DFT results

Crystal & Space group & System & Method & Remark & Result \\
\hline
orthorhombic IrSi (iridium monosilicide) & Pnma & N hopping between interstitial positions, at the highest saddle for diffusion along [010], N next to 2 Si & r²SCAN & - & shortest nitrogen-silicon distance 1.68 angstrom; distance from N to the nearest ideal Si lattice site 1.35 angstrom; jump length of N 1.68 angstrom \\
interstitial N at the (011) twin boundary in MnP-type NiSi & - & 3.01 solute atoms per nm² & r²SCAN & the solute changed the boundary's structure & shortest nitrogen-silicon distance 1.74 angstrom; shortest nitrogen-nickel distance 1.96 angstrom; net Bader charge of the N solute atom -2.02 e; change in grain boundary normal expansion with respect to the clean boundary 0.32 angstrom \\
orthorhombic RhSi (rhodium monosilicide) & Pnma & N in an interstitial position, most stable site, N next to 3 Si and 1 Rh & r²SCAN & - & shortest nitrogen-silicon distance 1.72 angstrom; shortest nitrogen-rhodium distance 2.01 angstrom; distance from N to the nearest ideal Si lattice site 1.23 angstrom \\